| crystal | case | method | Si–H bond length in the adsorbate [Å] |
|---|---|---|---|
| SiH4 adsorbed on Si-terminated NiSi2(111) precovered with 7.8 Cl per nm² | simulation cell of 1.15 nm² in the surface plane | rev-vdW-DF2 | 1.49 |